Computed values

DFT-HSE06 predicts that Li-site Pb (6-fold site) in monoclinic Li3Cs2At5 (C2/m, #12) (1/9 substitution) has a ΔE_sub of 2.47 eV.
DFT-HSE06 gives the (11-20) surface of Mg2Cd2S3Te (P3m1) (6.3 Å film) a calculated min. direct gap of 2.831 eV.
DFT-PBEsol gives neutral Ag on the Ga site (4-fold site) in orthorhombic Ga3AgAu4Sr2 (C222, #21) (cell size N_atoms = 30) a density of states within about 0.4 eV of the Fermi energy of 0.406 states/eV per atom.
PBEsol+D3(BJ) predicts that monoclinic Cs3PSeS2 (Cm, #8) (remark: doubtful: it includes the strain energy of another functional's geometry) has an alloy formation enthalpy from the R3m parent compounds Cs3PS3 and Cs3PSe3 of 5.956 meV atom⁻¹.
DFT-HSE06 gives Cd substituting for Ga (8-fold site) in Ti4VGa3 (I4/mmm) (1 in 12) a calculated E_gap (HOMO-LUMO) of 0.000 eV.
DFT-r2SCAN predicts that a neutral Au interstitial in tetragonal AuSrBa2 (P4/mmm, #123) (32-atom supercell, elemental reference states) has a formation energy of -1.75 eV.
DFT-HSE06 gives a neutral Ca-site vacancy (12-fold site) in monoclinic Ca3Li4Si2N6 (C2/m, #12) (cell size N_atoms = 30) a calculated maximum gap around the Fermi energy of 2.704 eV, a net spin magnetic moment per cell of 2 Bohr magnetons and a maximum atom-resolved spin moment of 0.235 Bohr magnetons.
DFT-PBEsol gives a neutral Pt-on-Zn antisite (site 2 of 3) in La2Pt3Zn4In (P-4m2) (30-atom cell, from the pure elements) a formation energy of -0.07 eV.
DFT-r2SCAN gives Ru substituting for Pt in fluorite-type PtSn2 (Fm-3m) (1 in 8) (remark: doubtful) a density of states within about 0.4 eV of the Fermi energy of 0.283 states/eV per atom.
r2SCAN+D3(BJ)-ATM predicts that Mg3CdTa2Pd18 (I4mm) (remark: doubtful: it includes the strain energy of another functional's geometry) has a formation energy from the elements of -0.49 eV/atom.
rev-vdW-DF2 gives Bi substituting for Mo (site 2 of 3) in Mo2Se3Te (Imm2) (12.5% Bi) (remark: doubtful) a net spin magnetic moment per cell of 0.412 Bohr magnetons and a maximum atom-resolved spin moment of 0.116 Bohr magnetons.
r2SCAN+D3(BJ)-ATM gives a neutral Ir vacancy in IrRh3 (Pmmm) (32-atom cell) a density of states within about 0.4 eV of the Fermi energy of 1.191 states/eV per atom.
DFT-HSE06 predicts that Te substituting for Sb in Ga2Al2P3Sb (Pm) (1 in 4) (remark: doubtful: it includes the strain energy of another functional's geometry) has a ΔE_sub of 0.57 eV.
DFT-r2SCAN predicts that Co4Sb4Te3S (P1) (remark: doubtful: the average over energy may be far from the value at the Fermi level itself, and can even change the other way) has a density of states within about 0.4 eV of the Fermi energy of 0.274 states/eV per atom.
DFT-HSE06 gives rhombohedral GaZnAsS(11-20) surface (R3m, #160) (5.9 Å thick) a mean nearest-neighbour distance of 2.342 Å, a separation of the film's two opposite outermost atomic planes of 4.517 Å and a minimum distance between any two atoms of 2.270 Å.
DFT-HSE06 predicts that Nb3Te (Pm-3n) has a density of states within about 0.4 eV of the Fermi energy of 0.414 states/eV per atom.